{"compound": "MgCd₄Se₅", "space_group": "I4̄, No. 82", "method": "r2SCAN+rVV10", "calculated energy gap [eV]": 1.45}
{"compound": "hollandite titanium dioxide", "space_group": "I4/m, No. 87", "method": "HSE", "calculated energy gap [eV]": 4.21, "experiment": "TiO2 (tetragonal): band gap = 3.05 eV"}
{"compound": "ScAlWO6", "space_group": "P-31c", "method": "HSE", "calculated energy gap [eV]": 4.38}
{"compound": "Ba₄W₃S₇", "space_group": "Fm3̄m, No. 225", "method": "HSE", "calculated energy gap [eV]": 1.47}